First-principles data

SevenNet-0+D3(BJ) (machine-learned potential) gives rhombohedral SnSbSe₃ in R3̄ (remark: doubtful: it relaxed to a cell whose proportions differ from the given one's by over 8%) a cell volume per atom of 26.5 A^3/atom.
r²SCAN gives tetragonal SrCaO₂ in P4/mmm a cell volume per atom of 15.6 A^3/atom.
HSE06 predicts that trigonal In₃AlP₂As₂ in P3m1 (-1.5% uniaxial strain along [1-100]) has a cell volume per atom of 25.5 A^3/atom.
PET-OMat-S (machine-learned potential) gives tetragonal MgTiRu₂ in P4/mmm a cell volume per atom of 15.0 A^3/atom.